Computed values

At the GGA-PBEsol level, SrAlSiH (P3m1, no. 156) shows a PBEsol high-frequency refractive index n_∞ of 3.88 and an energy of the lowest phonon connecting the band edges of 10.7 meV.